Simulation summary

| Compound | Space group | Method | Result |
|---|---|---|---|
| Fe3O4 | No. 74 | r2SCAN+U | iron 3d occupation number per atom 5.9; VBM-referenced center of mass of the occupied Fe 3d partial DOS -5.89 eV; oxygen 2p occupation number per atom 5.2; VBM-referenced center of mass of the occupied O 2p partial DOS -4.65 eV |
| Bi2CuZrS5 | No. 36 | r2SCAN+rVV10 | sulfur 3p occupation number per atom 4.7; mean energy of the filled sulfur 3p states measured from the Fermi level -4.10 eV |
| SiO2 | P213 | r2SCAN | silicon 3p occupation number per atom 0.9; VBM-referenced center of mass of the occupied Si 3p partial DOS -4.53 eV; oxygen 2p occupation number per atom 5.2; VBM-referenced center of mass of the occupied O 2p partial DOS -2.64 eV |
| C9H12N4O | P-1 | r2SCAN+rVV10 | nitrogen 2p occupation number per atom 3.5; VBM-referenced center of mass of the occupied N 2p partial DOS -5.10 eV |
| Ag4Au4Ge | I4/mmm | r2SCAN | silver 4d occupation number per atom 9.8; mean energy of the filled silver 4d states measured from the Fermi level -4.79 eV; gold 5d occupation number per atom 9.8; mean energy of the filled gold 5d states measured from the Fermi level -4.38 eV; germanium 4s occupation number per atom 1.8; mean energy of the filled germanium 4s states measured from the Fermi level -8.27 eV |
| SrMgGaSn2 | No. 119 | r2SCAN | gallium 4s occupation number per atom 1.3; mean energy of the filled gallium 4s states measured from the Fermi level -6.36 eV; gallium 4p occupation number per atom 2.4; mean energy of the filled gallium 4p states measured from the Fermi level -3.42 eV; tin 5s occupation number per atom 1.6; mean energy of the filled tin 5s states measured from the Fermi level -7.31 eV |
| La3NiIr2Sn3 | No. 189 | r2SCAN | lanthanum 5d occupation number per atom 2.3; mean energy of the filled lanthanum 5d states measured from the Fermi level -2.60 eV; lanthanum 4f occupation number per atom 0.2; mean energy of the filled lanthanum 4f states measured from the Fermi level -1.68 eV; nickel 3d occupation number per atom 8.9; mean energy of the filled nickel 3d states measured from the Fermi level -1.80 eV |
| PdPt2Sn4 | No. 166 | r2SCAN | tin 5p occupation number per atom 2.5; mean energy of the filled tin 5p states measured from the Fermi level -3.73 eV |
| Na3Ag3CdBr8 | No. 166 | r2SCAN+rVV10 | silver 4d occupation number per atom 9.9; VBM-referenced center of mass of the occupied Ag 4d partial DOS -1.84 eV; cadmium 4d occupation number per atom 10; VBM-referenced center of mass of the occupied Cd 4d partial DOS -7.65 eV; bromine 4p occupation number per atom 5.6; VBM-referenced center of mass of the occupied Br 4p partial DOS -2.19 eV |
| RhTeCl | No. 12 | r2SCAN+rVV10 | rhodium 4d occupation number per atom 8.2; VBM-referenced center of mass of the occupied Rh 4d partial DOS -2.20 eV; tellurium 5s occupation number per atom 1.8; VBM-referenced center of mass of the occupied Te 5s partial DOS -11.46 eV; tellurium 5p occupation number per atom 3.8; VBM-referenced center of mass of the occupied Te 5p partial DOS -3.24 eV |
| CaC2-type BaO2 | - | r2SCAN | barium 5p occupation number per atom 5.9; VBM-referenced center of mass of the occupied Ba 5p partial DOS -11.41 eV; oxygen 2p occupation number per atom 4.7; VBM-referenced center of mass of the occupied O 2p partial DOS -2.97 eV |
| NbVAs2 | No. 62 | r2SCAN | niobium 4d occupation number per atom 4.4; mean energy of the filled niobium 4d states measured from the Fermi level -2.74 eV; vanadium 3d occupation number per atom 3.9; mean energy of the filled vanadium 3d states measured from the Fermi level -1.76 eV; arsenic 4s occupation number per atom 1.5; mean energy of the filled arsenic 4s states measured from the Fermi level -11.62 eV |